Formula  Symmetry  System  Functional  Remark  Result
Sr2Au3Zn5  Ibam  (211) surface  r²SCAN  -  surface formation energy 0.82 J m⁻²
MoPt3Si4  Pnma  -  a learned potential, Reuss's bound at 300 K, on a structure that the potential relaxed and DFT didn't  -  K_R (300 K, MLIP) 204.6 GPa
Hf2MoSi2  P4/mbm  (111) surface plane  r²SCAN  -  work function φ 4.29 eV
olivine-type Mg2GeS4  -  -  r²SCAN  -  crystallographic density D_x 2.87 g/cm3; signed distance to the hull of all other phases (positive above) -38 meV per atom; E_coh per atom 3.90 eV per atom
Lu2Ni2Hg  Cmmm  (010) surface plane, sites: 1  RPA, on RPBE's structures  -  adsorption energy ΔE_ads of Cl at the random-phase approximation (RPA) level -2.57 eV; ΔE_ads of OH at the RPA level -1.92 eV; adsorption energy difference (Cl minus OH) in the random phase approximation -0.65 eV
Zn7MnIn16O32  P-43m  -  r²SCANh  the magnetic order is undecided  largest local moment 4.13 μ_B; net magnetization 0.08 T
Sb2Se2S  R-3m  -  r²SCAN+D4  -  interlayer sliding barrier 1.94 meV Å⁻²
Mo4Cr5  I4/mmm  (301) surface, no spin  r²SCAN  -  work function φ 4.61 eV
Sr3Ga2O6  I4/mmm  (001) surface, sites: 1  the study of adsorption in the RPA (on RPBE's orbitals and r²SCAN's structures)  -  adsorption energy ΔE_ads of F at the random-phase approximation (RPA) level 1.53 eV
Si3As4  P-43m  no spin  r²SCAN  -  ΔE_f -0.05 eV per atom
MnAl31  Pm-3m  isolated Mn impurity  r²SCAN  -  dopant heat of solution ΔH_sol -0.61 eV; enthalpy of solution of the dopant at saturation 0.31 eV; ΔV per solute atom -4.0 Å^3; binding energy of the impurity-vacancy pair -0.14 eV
Sr3Al3N5  P-1  neutral vacancy on the Al sublattice  r²SCAN  -  net moment change per monovacancy (ΔM_vac) 1 μ_B
Sr2Pd6As  Immm  no spin  r²SCAN  -  crystallographic density D_x 8.54 g/cm3; E_coh per atom 4.11 eV per atom; Fermi-level density of states 0.488 per eV per atom
Mo4O11  Pc  -  r²SCAN+U  -  largest local moment 1.27 μ_B; net magnetization 0.03 T; FM stabilisation energy against the most favourable competing order -48 meV per magnetic atom
HfCuGa  P63/mmc  (10-12) surface  r²SCAN  -  work function φ 4.09 eV
NaTi(CO3)(PO4)  P21  (001) surface plane  r²SCAN+rVV10  -  ionization potential 7.76 eV